Task: estimate the r²SCAN result for Rb4ZnCdGeSn (space group Cm) (Cm order with 100% unlike pairs).
Answer: a-axis length 8.305 Å, b 11.21 Å, cell length c 6.617 Å, density 3.834 g/cc and average nearest-neighbor distance ⟨d_NN⟩ 3.120 Å

Q: What does r²SCAN give for Au6Al (space group R-3)?
A: The a-axis length is 11.80 Å, the cell length c is 3.035 Å, the density is 16.46 g/cc, the average nearest-neighbor distance ⟨d_NN⟩ is 2.602 Å, the minimum first-shell distance around Au is 2.602 Å and the longest Au–neighbour distance in the first coordination sphere is 3.035 Å.

Q: What does r2SCAN+D3(BJ) give for C4H5BrN2O (space group P-1) (pressure: 3 GPa)?
A: The a-axis length is 6.208 Å, the b is 6.704 Å, the cell length c is 6.679 Å, the density is 2.431 g/cc, the average nearest-neighbor distance ⟨d_NN⟩ is 1.224 Å and the minimum first-shell distance around H is 1.006 Å.

Task: estimate the PBEsol result for IrPt (space group I41/amd).
Answer: a-axis length 3.870 Å, cell length c 7.757 Å, density 22.15 g/cc, average nearest-neighbor distance ⟨d_NN⟩ 2.736 Å and shortest distance between platinum and a neighbouring atom 2.736 Å